clean Ta(110), ordered monolayer of the thiol C11H24S (R-SH → RS* + ½ H2, R = undecyl), grafting density 4.35 molecules/nm², 1 per simulation cell; rev-vdW-DF2 (remark: this kind of calculation missed its lab check; such tilts were far too large); tilt of the tails from the surface normal: 36 degrees
pristine (-111) facet of monoclinic-phase ZrO2, ordered monolayer of the sulfonic acid C6H6O3S (R-SO3H → RSO3* + H*, R = phenyl, H* on a surface anion), grafting density 2.25 molecules/nm², 1 per simulation cell; rev-vdW-DF2 (remark: this kind of calculation missed its lab check; such tilts were far too large); tilt of the tails from the surface normal: 67 degrees
bare AlN(10-10) surface, ordered monolayer of the carboxylic acid C13H26O2 (R-COOH → RCOO* + H*, R = dodecyl, H* on a surface anion), grafting density 3.24 molecules/nm², 1 per simulation cell; rev-vdW-DF2 (remark: this kind of calculation missed its lab check; such tilts were far too large); tilt of the tails from the surface normal: 52 degrees
bare Cu(100), ordered monolayer of the alcohol C10H5F17O (R-OH → RO* + ½ H2, R = 1H,1H,2H,2H-perfluorodecyl), 2.25 molecules per nm², 1 per cell; rev-vdW-DF2 (remark: this kind of calculation missed its lab check; such tilts were far too large); tilt of the tails from the surface normal: 59 degrees
bare Nb(110), ordered monolayer of the amine C8H19N (R-NH2 → RNH2*, R = octyl), 4.34 molecules per nm², 1 per cell; rev-vdW-DF2 (remark: this kind of calculation missed its lab check; such tilts were far too large); tilt of the tails from the surface normal: 33 degrees
clean Ni(111), ordered monolayer of the amine C8H19N (R-NH2 → RNH2*, R = octyl), grafting density 3.85 molecules/nm², 1 per simulation cell; rev-vdW-DF2 (remark: this kind of calculation missed its lab check; such tilts were far too large); tilt of the tails from the surface normal: 52 degrees
pristine (001) facet of monoclinic-phase HfO2, ordered monolayer of the thiol C11H25NS (R-SH → RS* + H*, R = 11-aminoundecyl, H* on a surface anion), grafting density 3.79 molecules/nm², 1 per simulation cell; rev-vdW-DF2 (remark: this kind of calculation missed its lab check; such tilts were far too large); tilt of the tails from the surface normal: 50 degrees
clean Al(111), ordered monolayer of the thiol C11H22S (R-SH → RS* + ½ H2, R = undec-10-enyl), grafting density 4.84 molecules/nm², 1 per simulation cell; rev-vdW-DF2 (remark: this kind of calculation missed its lab check; such tilts were far too large); tilt of the tails from the surface normal: 34 degrees
bare TiN(100), ordered monolayer of the amine C4H11N (R-NH2 → RNH2*, R = butyl), 3.74 molecules per nm², 1 per cell; rev-vdW-DF2 (remark: this kind of calculation missed its lab check; such tilts were far too large); tilt of the tails from the surface normal: 65 degrees
clean Co(0001), ordered monolayer of the sulfonic acid C10H5F17O3S (R-SO3H → RSO3* + ½ H2, R = 1H,1H,2H,2H-perfluorodecyl), grafting density 2.72 molecules/nm², 1 per simulation cell; rev-vdW-DF2 (remark: this kind of calculation missed its lab check; such tilts were far too large); tilt of the tails from the surface normal: 47 degrees
clean Rh(111), ordered monolayer of the phosphonic acid C10H6F17O3P (R-PO(OH)2 → RPO3H* + ½ H2, R = 1H,1H,2H,2H-perfluorodecyl), grafting density 2.3 molecules/nm², 1 per simulation cell; rev-vdW-DF2 (remark: this kind of calculation missed its lab check; such tilts were far too large); tilt of the tails from the surface normal: 50 degrees